Computed values

With LDA on r²SCAN geometries, we obtain for the γ-line for a rigid shift of 1/2[1-10] on the (111) plane of ZnSe (space group F-43m) (shuffle-type slip plane) (remark: not checked against measurements) an unstable stacking-fault energy, relaxed only along the normal of 860 mJ/m².
With LDA on r²SCAN geometries, we obtain for the γ-line for a rigid shift of 1/3[-12-10] on the (10-10) plane of Ru (space group P63/mmc) (ε_zz = −3% (z ∥ plane normal), enthalpy at the corresponding fixed σ_zz) (remark: not checked against measurements) an unstable stacking-fault energy, relaxed only along the normal of 1704 mJ/m².